Q: What does HISS+SOC give for Cu3Au-type InPt3?
A: The computed bandgap is 0.00 eV.
When InPt3 (Pm-3m) is measured, the band gap is 0 eV (Cu3Au type, a metal, no gap).

Q: What does GW (G0W0@r2SCAN) give for tetragonal GaO2SY in P4mm?
A: The computed bandgap is 4.04 eV.

Task: estimate the r2SCAN+D3(BJ) result for TiS2 in P63mc (+1.6% biaxial strain in the (0001) plane).
Answer: computed bandgap 0.42 eV
Experimentally, unstrained TiS2 (C6 (CdI2 type), P-3m1) has an optical gap of 0.7 eV (298 K, near-stoichiometric, slightly Ti-rich).

Task: estimate the HSE06 result for ZrSi7 in Fm-3m (on the lattice of ZrAl7).
Answer: computed bandgap 0.00 eV

Task: estimate the DD-RSH-CAM result for monoclinic F8Sn2Zr in C2/m (ε_biax = -1.2% in the (001) plane).
Answer: computed bandgap 6.70 eV

Q: What does PBEsol+SOC give for hexagonal Hf3ScTi2 in P-62m?
A: The computed bandgap is 0.00 eV.

Q: What does AM05 give for rhombohedral B2HfO6Sr in R-3c (lattice fixed to that of BaB2HfO6)?
A: The computed bandgap is 4.92 eV.

Q: What does LDA give for WIn2AsO8 in Cmmm (on the lattice of WIn2SbO8)?
A: The computed bandgap is 0.00 eV.